Within r²SCAN+rVV10, the (100) surface of Na3CrO4 (I-42m) (12.5 Å film) is found to have a calculated energy band gap of 0.00 eV.
Y4ScSe7 (Cm) was studied in r2SCAN, where its unit-cell edge length a equals 13.18 angstrom, its cell parameter along the b axis equals 3.930 angstrom and its lattice constant c equals 12.05 angstrom.
Within rVV10, In substituting for Hf in HfTiTe4 (P2/m) (1 in 4) is found to have a density of electronic states g(E) within roughly 0.4 eV on either side of the Fermi level of 0.473 states/eV per atom.
The (11-20) surface of Ba2SrZn2Ga2 (R-3m) (11.2 Å film) was studied in optB88-vdW, where its calculated energy band gap equals 0.00 eV.
Magnesium-site zirconium in wolframite-type magnesium molybdate (1 in 4) was studied in PBEsol+DMFT, where its largest long-lived d-shell local moment in the paramagnetic state equals 0.764 Bohr magnetons and its largest instantaneous d-shell moment m_inst equals 1.628 Bohr magnetons.
The (100) surface of RbMnSe2 (I-4m2) (5.9 Å film) was studied in PBEsol+SOC, where its largest atomic spin magnetic moment equals 4.056 Bohr magnetons and its maximum magnitude of the site-projected orbital moment equals 0.052 Bohr magnetons.
Within HSE06, HfInN2 (P4/nmm) is found to have a calculated energy band gap of 0.00 eV.
Within PBEsol, the PdCrO4(1 1 0) surface (I4_1md, #109) (4.5 Å film) is found to have a surface energy γ of 0.31 J/m2.
the AuAsTe(1 0 0) surface (C2/m, #12) (22.9 Å film) was studied in TM, where its density of electronic states g(E) within roughly 0.2 eV on either side of the Fermi level equals 0.213 states/eV per atom.
Within optPBE-vdW, the (110) surface of Ta8Ni (I4/mmm) (13.5 Å film) (remark: doubtful: it includes the strain energy of another functional's geometry) is found to have a surface energy γ of 2.64 J/m2.
The (100) surface of DyRuAsO (P4/nmm) (4.0 Å film) was studied in SOGGA, where its density of electronic states g(E) within roughly 0.2 eV on either side of the Fermi level equals 1.898 states/eV per atom, its DOS spin polarization near EF equals -80.78 % and its largest atomic spin magnetic moment equals 4.738 Bohr magnetons.
Neutral hydrogen at an interstitial site in B8 aluminum phosphide (48-atom cell, P-rich) was studied in PBEsol, where its E_f equals 0.74 eV.
Within r2SCAN, a neutral platinum antisite on the rhodium site in Ca6RhPt (P-31c, #163) (32-atom cell) is found to have a mean radial shift ⟨Δr⟩ of the defect's first neighbours (negative if inward) of 0.043 angstrom and a displacement d_max of the most displaced host atom of 0.044 angstrom.
Within PBEsol, AgMnSe2 (P-3m1, #164) is found to have a density of electronic states g(E) within roughly 0.4 eV on either side of the Fermi level of 0.499 states/eV per atom, a DOS spin polarization near EF of 37.71 % and a largest atomic spin magnetic moment of 3.800 Bohr magnetons.
Within r2SCAN, the CuZnOS(11-20) surface (P3m1, #156) (5.0 Å film) (remark: doubtful: it includes the strain energy of another functional's geometry) is found to have a surface energy γ of 0.72 J/m2.
K substituting for Cs in CsF2 (I4/mmm) (20% K) was studied in HSE06, where its density of electronic states g(E) within roughly 0.4 eV on either side of the Fermi level equals 0.502 states/eV per atom.
SnGe2Si9 (Cm, #8) was studied in DD-RSH-CAM, where its calculated maximum gap around the Fermi energy equals 0.734 eV and its calculated E_gap (HOMO-LUMO) equals 0.734 eV.
the HfNbMn2(1 1 0) surface (Fm-3m, #225) (4.3 Å film) was studied in mBEEF, where its magnetic moment equals 0.95 μB/atom.
Within PBEsol, the Ru2Co2NiAl5(11-20) surface (R-3m, #166) (8.2 Å film) is found to have a surface energy γ of 2.46 J/m2.
Fe2Co3 (R-3m) was studied in PBEsol (remark: not the ground state), where its average volume per atom equals 10.5 Å³ per atom.
Within LDA, K2Sb2SeTe3 (P1) is found to have a calculated maximum gap around the Fermi energy of 0.580 eV and a calculated E_gap (HOMO-LUMO) of 0.580 eV.
Within HISS, the (100) surface of ZrTi2SiO8 (Cmmm) (9.5 Å film) is found to have a calculated energy band gap of 3.79 eV.
Within r²SCAN+rVV10+SOC, a neutral vacancy on the strontium sublattice in SrMoNiP2 (I-4m2, #119) (25-atom cell, from the pure elements) (remark: doubtful: it includes the strain energy of another functional's geometry) is found to have an E_f of 3.13 eV.
Within r²SCAN+rVV10, titanium-site niobium in MgTiFe4 (F-43m, #216) (1 in 4) (remark: doubtful) is found to have a density of electronic states g(E) within roughly 0.4 eV on either side of the Fermi level of 0.760 states/eV per atom, a DOS spin polarization near EF of -38.17 %, a total spin magnetic moment of the cell of 28.56 Bohr magnetons and a largest atomic spin magnetic moment of 2.420 Bohr magnetons.